Calculated properties

| Compound | Space group | Functional | r2SCAN E<sub>g</sub> w/ SOC [eV] |
|---|---|---|---|
| RaSr2F6 | I4/mmm | r2SCAN+SOC | 6.49 |
| Na<sub>5</sub>NpO<sub>6</sub> | No. 12 | r2SCAN+SOC | 1.22 |
| ThZrN<sub>2</sub>Te | No. 11 | r2SCAN+SOC | 1.43 |
| Ba<sub>3</sub>Ti<sub>2</sub>O<sub>7</sub> | No. 139 | r2SCAN+SOC | 2.31 |
| CsNaCuAs | P21/m | r2SCAN+SOC | 0.80 |
| K2UOS3 | Immm | r2SCAN+SOC | 0.58 |
| C<sub>16</sub>H<sub>18</sub>FN | No. 5 | r2SCAN+SOC | 2.71 |
| C<sub>24</sub>H<sub>22</sub>K<sub>2</sub>O<sub>12</sub>P<sub>4</sub> | No. 2 | r2SCAN+SOC | 3.26 |